Task: estimate the r2SCAN+U+rVV10 result for rhombohedral NiBr₂ (#166) (T = 600 K).
Answer: cubic-to-harmonic force ratio in percent at classical thermal displacements 27, Γ_4ph as a percentage of Γ_total for heat-carrying phonons 16 and Wigner coherence term as a percentage of total κ_L 3

Q: What does r2SCAN+rVV10 give for monoclinic GdKGeS₄ (#4) (T = 600 K)?
A: The cubic-to-harmonic force ratio in percent at classical thermal displacements is 26, the Γ_4ph as a percentage of Γ_total for heat-carrying phonons is 19 and the Wigner coherence term as a percentage of total κ_L is 29.

Q: What does r²SCAN give for monoclinic WLa₂BaO₇ (#14) (T = 600 K)?
A: The cubic-to-harmonic force ratio in percent at classical thermal displacements is 22, the Γ_4ph as a percentage of Γ_total for heat-carrying phonons is 8 and the Wigner coherence term as a percentage of total κ_L is 43.

Q: What does r²SCAN give for tetragonal ordered AlAs₀.₅P₀.₅ (#115) (T = 600 K)?
A: The cubic-to-harmonic force ratio in percent at classical thermal displacements is 23, the Γ_4ph as a percentage of Γ_total for heat-carrying phonons is 14 and the Wigner coherence term as a percentage of total κ_L is 0.00.